crystal	space group	method	result
Mg₆Ag₁₀Ga	No. 162	r2SCAN	worst-axis ρ0λ 12.2 ×10⁻¹⁶ Ω m²
Y3In4	Immm	r2SCAN	In–In nearest-neighbor distance 2.81 Å; Y–In nearest-neighbor distance 3.20 Å